Task: estimate the LDA (VWN) result for ordered BaS0.25Se0.75 in No. 166.
Answer: conduction-band effective mass 0.42 m0

Task: estimate the r2SCAN+rVV10 result for WTa2N3 in No. 143 (biaxial ε∥ = -1.5%, (0001) plane).
Answer: average DOS within approximately ±0.4 eV of the Fermi level 0.388 states/eV per atom

Q: What does optB88-vdW give for Sc3Sb2Te in C2/c?
A: The average DOS within approximately ±0.4 eV of the Fermi level is 0.482 states/eV per atom.

Task: estimate the LAK result for SnGa2ZnN4 in No. 6.
Answer: V/N 12.9 A^3/atom

Q: What does rSCAN give for Cd3GeTe4 in No. 221?
A: The calculated energy band gap is 0.00 eV.

Q: What does PET-MAD-S 1.6 (machine-learned potential) give for RbMgIrCl6 in P312?
A: The V/N is 28.2 A^3/atom.

Q: What does SCAN+rVV10 give for cubic Pb2ScNbO6 in Fm-3m?
A: The ΔEf is -2.56 eV/atom.

Q: What does HSEsol give for MnSrAs in No. 129 (at 4.5 GPa) (remark: doubtful: it relaxed to a cell whose proportions differ from the given one's by over 8%)?
A: The vt (polycrystal) is 2.780 km s⁻¹ and the Debye temperature from elastic constants is 328.9 K.

Q: What does PET-OMat-S (machine-learned potential) give for Ga2PdCo2IrMn2 in No. 115?
A: The V/N is 13.2 A^3/atom.

Q: What does DFT (r2SCAN) give for Ga2CuAu2La in No. 164?
A: The V/N is 19.8 A^3/atom.

Task: estimate the DFT (r2SCAN) result for NaLi2Rh3O6 in R-3.
Answer: conduction-band effective mass 0.83 m0

Q: What does DFT-PBEsol give for Zn3Cd3S2Se4 in No. 6 (biaxial ε∥ = -0.8%, (001) plane)?
A: The conduction-band effective mass is 0.09 m0.

Q: What does PET-OMat-S (machine-learned potential) give for Al4Ni2CoRh in No. 38?
A: The ΔEf is -0.73 eV/atom.

Task: estimate the DFT-PBEsol result for RuMnV4 in No. 123 (+3% shear deformation between [100] and [001]).
Answer: calculated energy band gap 0.00 eV

Q: What does PET-MAD-S 1.6 (machine-learned potential) give for ZrLaN2 in No. 166?
A: The bulk modulus B is 165 GPa.

Q: What does EAM (force field) give for B2 W0.5Mo0.5 (biaxial ε∥ = +1%, (001) plane)?
A: The lowest q = 0 optical phonon frequency ν_opt (minus sign if imaginary) is 187.8 cm^-1.

Task: estimate the PBEsol+U result for USiO4 in No. 141.
Answer: maximum atom-resolved spin moment 2.018 μ_B

Task: estimate the HLE17 result for Zn3SeTe2 in No. 21 (biaxial ε∥ = +0.75%, (001) plane).
Answer: conduction-band effective mass 0.09 m0

Q: What does hybrid DFT (HSE06) give for magnetite (Fe3O4) (+3% shear deformation between [110] and [001])?
A: The maximum atom-resolved spin moment is 4.124 μ_B.
As measured, unstrained Fe3O4 (Fd-3m) has an ordered moment of 3.82 μB (for Fe, A site, polarized neutron diffraction).

Q: What does rev-vdW-DF2 give for ZrSiC2 in No. 160?
A: The lowest q = 0 optical phonon frequency ν_opt (minus sign if imaginary) is -99.67 cm^-1.

Task: estimate the SevenNet-l3i5 (machine-learned potential) result for AcCsS2 in No. 194.
Answer: elastic constant C44 14.48 GPa, Poisson's ratio νH in the Hill approximation 0.264, polycrystalline longitudinal sound velocity 3.233 km s⁻¹, vt (polycrystal) 1.830 km s⁻¹ and Debye temperature from elastic constants 184.1 K

Task: estimate the DFT (r2SCAN) result for HfCoGe in Pnma (+4.5% biaxial strain in the (010) plane).
Answer: average DOS within approximately ±0.4 eV of the Fermi level 0.691 states/eV per atom, energy difference ΔE with respect to the unstrained lattice 46.40 meV per atom and mean in-plane normal stress in the tension-positive convention 10.39 GPa

Task: estimate the DFT (r2SCAN) result for InAg2Ni3 in No. 5.
Answer: length of lattice vector a 8.458 angstrom, b 4.542 angstrom, length of lattice vector c 5.248 angstrom, ρ_calc 9.835 g/cm3, average nearest-neighbour interatomic distance 2.593 angstrom and β (conventional cell) 121.9 deg

Task: estimate the DD-r2SCANH result for RhCuCs2F6 in No. 225.
Answer: absorption edge at α = 10 μm⁻¹ 3.090 eV, R(589 nm) 15.83 %, 589 nm refractive index 2.322, k at 589 nm 0.000, 193 nm refractive index 1.550 and k at 193 nm 0.025